How well do first-principles methods describe Pb2P2S6 (P21/c)?

### Band gap
| source | value | notes |
|---|---|---|
| HSE06 with spin-orbit coupling | 2.66 eV | calculated |
| DFT (LDA) | 2.04 eV | calculated |
| DFT-PBE | 2.25 eV | calculated |
| DFT-HSE06 | 2.94 eV | calculated |
| DFT-PBEsol | 2.10 eV | calculated |
| mBJ | 2.95 eV | calculated |
| r2SCAN+rVV10 | 2.49 eV | calculated |
| DFT-r2SCAN | 2.57 eV | calculated |
| r2SCANh | 3.10 eV | calculated |
| expt. | 2.57 eV | - |
| expt. | 2.46 eV | monoclinic |

### Density
| source | value | notes |
|---|---|---|
| DFT-PBEsol | 4.883 g/cm³ | calculated |
| r2SCAN+rVV10 | 4.78 g/cm³ | calculated |
| DFT-r2SCAN | 4.65 g/cm³ | calculated |
| DFT-PBE | 4.52 g/cm³ | calculated |
| expt. | 4.79 g/cm³ | monoclinic, single crystal, X-ray |
| expt. | 4.8 g/cm³ | monoclinic, single crystal, X-ray |